formula, space group, system, theory, mean-field Curie temperature by the fit to orders [K], Curie-Weiss temperature by the fit to orders [K]
Cr3FeMn4F20, P-1, transition: Curie, r2SCAN+U fit to orders, 179, -108